Q: What does HSE06 give for interstitial H near the SiO₂/Si(110) interface (7.5 Å from interface 2 into the Si, q = +1: bonded to 2 Si, q = -1: bonded to 1 Si) (remark: one site in one model; this method missed its lab check)?
A: The energy of the +1/-1 charge transition level above the valence-band maximum of silicon is 0.78 eV, the E_c − E(+1/-1), Si is 0.34 eV, the ε(+1/-1) − E_VBM, a-SiO₂ is 4.37 eV and the conduction band minimum of amorphous SiO₂ minus the (+1/-1) charge transition level is 3.11 eV.